According to harmonic transition-state theory on rev-vdW-DF2, the surface reaction SiF(CH3)3_ads → Si(CH3)3_ads + F_ads on single-crystal Ru(0001) (remark: this method missed its lab check on barriers; a lower path, on which other bonds change too, may exist; only an estimate, as no saddle converged) has a log10 of the forward rate constant in s⁻¹ at 200 °C of 0.5, a log10 of the forward rate constant in s⁻¹ at 300 °C of 2.6, a log10 of the forward rate constant in s⁻¹ at 400 °C of 4.0, a 300 °C reverse rate constant per site at unit coverages, log10(k/s⁻¹) of 5.6 and a log10 of the reaction probability per gas-surface collision at 300 °C of -9.4.
At the harmonic transition-state theory on r2SCAN+rVV10//rev-vdW-DF2 level, the reaction Mo(PhEt)2* → Mo(cyclo[C(CHCH3)CHCHCHCHCH])(PhEt)* + H* on Mo(110) precovered with 1.1 PhEt per nm² (1.75 nm² cell, PhEt: ethylbenzene) (remark: the same calculation in rev-vdW-DF2 missed its lab check on clean surfaces' barriers; may be too fast, as any rise to the separated fragments isn't counted) shows a log10 of the forward rate constant in s⁻¹ at 200 °C of 11.8, a log10 of the forward rate constant in s⁻¹ at 300 °C of 12.0 and a log10 of the forward rate constant in s⁻¹ at 400 °C of 12.2.